Calculated properties

Σ17(410) CSL boundary of Mo by LDA (Quantum ESPRESSO, on a learned potential's structure) -> boundary energy 2.09 J/m²
Σ5(210) GB in Cu by r²SCAN (our DFT code, on a learned potential's structure, mesh ang: 48) -> boundary energy 0.999 J/m²
Ru bicrystal boundary on (10-14) by DFT (r2SCAN) -> boundary energy 1.83 J/m², excess volume 0.202 Å, specific resistance 0.5944 fΩ m²
Σ9(114) interface in a bicrystal of rhodium by PET-MAD (a learned potential) -> boundary energy 1.08 J/m², excess volume 0.189 Å
Ir Σ7(123) grain boundary by PET-MAD (a learned potential) -> boundary energy 1.42 J/m², excess volume 0.294 Å